Ba$_{3}$Al$_{6}$Si$_{2}$O$_{16}$ (space group P1) was studied in Boltzmann equation in the hybrid HSE06, where its share of the lattice thermal conductivity that is tunnelling between modes at 300 K by the Boltzmann equation in HSE06 equals 27.66 %, its ratio of the best direction's lattice thermal conductivity to the worst's at 300 K by the Boltzmann equation in HSE06 equals 1.41, its lattice thermal conductivity in its worst direction at 300 K by the Boltzmann equation in HSE06 equals 1.46 W/(m K), its mean width of the phonons, as a share of their frequency, at 300 K by the Boltzmann equation in HSE06 equals 2.49 % and its mean lattice thermal conductivity in HSE06 at 300 K equals 1.73 W/(m K).
Within Boltzmann equation in the hybrid HSE06, wurtsalt ZnZrN$_{2}$ (space group P3m1) is found to have a share of the lattice thermal conductivity that is tunnelling between modes at 300 K by the Boltzmann equation in HSE06 of 2.48 %, a ratio of the best direction's lattice thermal conductivity to the worst's at 300 K by the Boltzmann equation in HSE06 of 1.07, a lattice thermal conductivity in its worst direction at 300 K by the Boltzmann equation in HSE06 of 8.87 W/(m K), a mean width of the phonons, as a share of their frequency, at 300 K by the Boltzmann equation in HSE06 of 2.99 % and a mean lattice thermal conductivity in HSE06 at 300 K of 9.3 W/(m K).
PtGeSe (space group Pca21) was studied in Boltzmann equation in the hybrid HSE06, where its share of the lattice thermal conductivity that is tunnelling between modes at 300 K by the Boltzmann equation in HSE06 equals 0.38 %, its ratio of the best direction's lattice thermal conductivity to the worst's at 300 K by the Boltzmann equation in HSE06 equals 1.32, its lattice thermal conductivity in its worst direction at 300 K by the Boltzmann equation in HSE06 equals 15.40 W/(m K), its mean width of the phonons, as a share of their frequency, at 300 K by the Boltzmann equation in HSE06 equals 0.28 % and its mean lattice thermal conductivity in HSE06 at 300 K equals 18.1 W/(m K).
Within Boltzmann equation in the hybrid HSE06, KNaLiAs (space group P6$_{3}$mc) is found to have a share of the lattice thermal conductivity that is tunnelling between modes at 300 K by the Boltzmann equation in HSE06 of 5.78 %, a ratio of the best direction's lattice thermal conductivity to the worst's at 300 K by the Boltzmann equation in HSE06 of 2.21, a lattice thermal conductivity in its worst direction at 300 K by the Boltzmann equation in HSE06 of 0.90 W/(m K), a mean width of the phonons, as a share of their frequency, at 300 K by the Boltzmann equation in HSE06 of 3.12 % and a mean lattice thermal conductivity in HSE06 at 300 K of 1.63 W/(m K).
Within Boltzmann equation in the hybrid HSE06, TlNi3ScHf3Te8 (space group Pm) is found to have a share of the lattice thermal conductivity that is tunnelling between modes at 300 K by the Boltzmann equation in HSE06 of 10.43 %, a ratio of the best direction's lattice thermal conductivity to the worst's at 300 K by the Boltzmann equation in HSE06 of 17.74, a lattice thermal conductivity in its worst direction at 300 K by the Boltzmann equation in HSE06 of 0.11 W/(m K), a mean width of the phonons, as a share of their frequency, at 300 K by the Boltzmann equation in HSE06 of 2.53 % and a mean lattice thermal conductivity in HSE06 at 300 K of 0.98 W/(m K).
Hg$_{2}$Ga$_{4}$GeSiP$_{8}$ (space group P2) was studied in Boltzmann equation in the hybrid HSE06, where its share of the lattice thermal conductivity that is tunnelling between modes at 300 K by the Boltzmann equation in HSE06 equals 1.18 %, its ratio of the best direction's lattice thermal conductivity to the worst's at 300 K by the Boltzmann equation in HSE06 equals 1.40, its lattice thermal conductivity in its worst direction at 300 K by the Boltzmann equation in HSE06 equals 6.83 W/(m K), its mean width of the phonons, as a share of their frequency, at 300 K by the Boltzmann equation in HSE06 equals 0.65 %, its mean lattice thermal conductivity at 300 K by the Boltzmann equation in HSE06 equals 8.50 W/(m K) and its mean lattice thermal conductivity in HSE06 at 300 K in grains of 50 nm equals 3 W/(m K).
scandium orthoaluminate (ScAlO$_{3}$) (space group R3m) was studied in Boltzmann equation in the hybrid HSE06, where its share of the lattice thermal conductivity that is tunnelling between modes at 300 K by the Boltzmann equation in HSE06 equals 1.30 %, its ratio of the best direction's lattice thermal conductivity to the worst's at 300 K by the Boltzmann equation in HSE06 equals 1.19, its lattice thermal conductivity in its worst direction at 300 K by the Boltzmann equation in HSE06 equals 19.40 W/(m K), its mean width of the phonons, as a share of their frequency, at 300 K by the Boltzmann equation in HSE06 equals 1.43 %, its mean lattice thermal conductivity at 300 K by the Boltzmann equation in HSE06 equals 21.80 W/(m K) and its mean lattice thermal conductivity in HSE06 at 300 K in grains of 20 nm equals 8 W/(m K).
α-samarium metaborate was studied in Boltzmann equation in the hybrid HSE06, where its share of the lattice thermal conductivity that is tunnelling between modes at 300 K by the Boltzmann equation in HSE06 equals 12.21 %, its ratio of the best direction's lattice thermal conductivity to the worst's at 300 K by the Boltzmann equation in HSE06 equals 3.81, its lattice thermal conductivity in its worst direction at 300 K by the Boltzmann equation in HSE06 equals 1.93 W/(m K), its mean width of the phonons, as a share of their frequency, at 300 K by the Boltzmann equation in HSE06 equals 2.50 % and its mean lattice thermal conductivity in HSE06 at 300 K equals 3.9 W/(m K).
Within Boltzmann equation in the hybrid HSE06, CaV$_{2}$O$_{5}$ (space group Pmmn) is found to have a share of the lattice thermal conductivity that is tunnelling between modes at 300 K by the Boltzmann equation in HSE06 of 5.74 % and a mean width of the phonons, as a share of their frequency, at 300 K by the Boltzmann equation in HSE06 of 1.84 %.
Within Boltzmann equation in the hybrid HSE06, Sn2GeSi (space group I-42d) is found to have a share of the lattice thermal conductivity that is tunnelling between modes at 300 K by the Boltzmann equation in HSE06 of 0.37 %, a ratio of the best direction's lattice thermal conductivity to the worst's at 300 K by the Boltzmann equation in HSE06 of 1.05, a lattice thermal conductivity in its worst direction at 300 K by the Boltzmann equation in HSE06 of 59.80 W/(m K), a mean width of the phonons, as a share of their frequency, in HSE06 at 300 K of 0.4 % and a mean lattice thermal conductivity at 300 K by the Boltzmann equation in HSE06 of 61.89 W/(m K).
Within Boltzmann equation in the hybrid HSE06, Ba$_{3}$Cu$_{2}$O$_{5}$ (space group Immm) is found to have a share of the lattice thermal conductivity that is tunnelling between modes at 300 K by the Boltzmann equation in HSE06 of 8.06 % and a mean width of the phonons, as a share of their frequency, at 300 K by the Boltzmann equation in HSE06 of 3.46 %.
strontium scandate (SrSc$_{2}$O$_{4}$) (space group Cmcm) was studied in Boltzmann equation in the hybrid HSE06, where its share of the lattice thermal conductivity that is tunnelling between modes at 300 K by the Boltzmann equation in HSE06 equals 5.42 %, its ratio of the best direction's lattice thermal conductivity to the worst's at 300 K by the Boltzmann equation in HSE06 equals 1.61, its lattice thermal conductivity in its worst direction at 300 K by the Boltzmann equation in HSE06 equals 6.65 W/(m K), its mean width of the phonons, as a share of their frequency, in HSE06 at 300 K equals 2.1 % and its mean lattice thermal conductivity at 300 K by the Boltzmann equation in HSE06 equals 8.29 W/(m K).
NbSbO$_{5}$ (space group Cmcm) was studied in Boltzmann equation in the hybrid HSE06, where its share of the lattice thermal conductivity that is tunnelling between modes at 300 K by the Boltzmann equation in HSE06 equals 3.00 %, its ratio of the best direction's lattice thermal conductivity to the worst's at 300 K by the Boltzmann equation in HSE06 equals 3.08, its lattice thermal conductivity in its worst direction at 300 K by the Boltzmann equation in HSE06 equals 10.72 W/(m K), its mean width of the phonons, as a share of their frequency, at 300 K by the Boltzmann equation in HSE06 equals 1.50 % and its mean lattice thermal conductivity in HSE06 at 300 K equals 20.4 W/(m K).
Co$_{2}$(TeO$_{3}$)F$_{2}$ (space group Pnma) was studied in Boltzmann equation in the hybrid HSE06, where its share of the lattice thermal conductivity that is tunnelling between modes at 300 K by the Boltzmann equation in HSE06 equals 14.72 % and its mean width of the phonons, as a share of their frequency, at 300 K by the Boltzmann equation in HSE06 equals 2.78 %.
ScHO (space group R$\bar{3}$m) was studied in Boltzmann equation in the hybrid HSE06, where its share of the lattice thermal conductivity that is tunnelling between modes at 300 K by the Boltzmann equation in HSE06 equals 6.36 %, its ratio of the best direction's lattice thermal conductivity to the worst's at 300 K by the Boltzmann equation in HSE06 equals 1.25, its lattice thermal conductivity in its worst direction at 300 K by the Boltzmann equation in HSE06 equals 6.79 W/(m K), its mean width of the phonons, as a share of their frequency, at 300 K by the Boltzmann equation in HSE06 equals 4.11 % and its mean lattice thermal conductivity in HSE06 at 300 K equals 7.9 W/(m K).
Within Boltzmann equation in the hybrid HSE06, Ba$_{2}$CuO$_{3}$ (space group Immm) is found to have a share of the lattice thermal conductivity that is tunnelling between modes at 300 K by the Boltzmann equation in HSE06 of 4.46 % and a mean width of the phonons, as a share of their frequency, at 300 K by the Boltzmann equation in HSE06 of 3.29 %.
yttrium cyanamide (Y$_{2}$(CN$_{2}$)$_{3}$) (space group C2/m) was studied in Boltzmann equation in the hybrid HSE06, where its share of the lattice thermal conductivity that is tunnelling between modes at 300 K by the Boltzmann equation in HSE06 equals 3.42 %, its ratio of the best direction's lattice thermal conductivity to the worst's at 300 K by the Boltzmann equation in HSE06 equals 1.99, its lattice thermal conductivity in its worst direction at 300 K by the Boltzmann equation in HSE06 equals 6.26 W/(m K), its mean width of the phonons, as a share of their frequency, in HSE06 at 300 K equals 1.5 % and its mean lattice thermal conductivity in HSE06 at 300 K equals 8.62 W/(m K).
RuIr$_{2}$ZnGa$_{2}$Ge$_{2}$ (space group Pnna) was studied in Boltzmann equation in the hybrid HSE06, where its share of the lattice thermal conductivity that is tunnelling between modes at 300 K by the Boltzmann equation in HSE06 equals 17.85 % and its mean width of the phonons, as a share of their frequency, in HSE06 at 300 K equals 2.2 %.
Within Boltzmann equation in the hybrid HSE06, Sm$_{2}$B$_{4}$O$_{9}$ (space group P$\bar{1}$) is found to have a share of the lattice thermal conductivity that is tunnelling between modes at 300 K by the Boltzmann equation in HSE06 of 7.74 %, a ratio of the best direction's lattice thermal conductivity to the worst's at 300 K by the Boltzmann equation in HSE06 of 1.53, a lattice thermal conductivity in its worst direction at 300 K by the Boltzmann equation in HSE06 of 3.51 W/(m K), a mean width of the phonons, as a share of their frequency, at 300 K by the Boltzmann equation in HSE06 of 1.46 % and a mean lattice thermal conductivity in HSE06 at 300 K of 4.56 W/(m K).
Within Boltzmann equation in the hybrid HSE06, BaSr3Sc2Ga2O10 (space group P21) is found to have a share of the lattice thermal conductivity that is tunnelling between modes at 300 K by the Boltzmann equation in HSE06 of 27.51 %, a ratio of the best direction's lattice thermal conductivity to the worst's at 300 K by the Boltzmann equation in HSE06 of 1.25, a lattice thermal conductivity in its worst direction at 300 K by the Boltzmann equation in HSE06 of 2.08 W/(m K), a mean width of the phonons, as a share of their frequency, in HSE06 at 300 K of 3.6 % and a mean lattice thermal conductivity at 300 K by the Boltzmann equation in HSE06 of 2.40 W/(m K).